Computed values

[AM05] tetragonal Al₃Ga₄Ba (P4/mmm, no. 123): density of states within about 0.2 eV of the Fermi level = 0.286 states/eV per atom
[AM05] hexagonal AlPd₂Sr (P6₃/mmc, no. 194): density of states within about 0.2 eV of the Fermi level = 0.438 states/eV per atom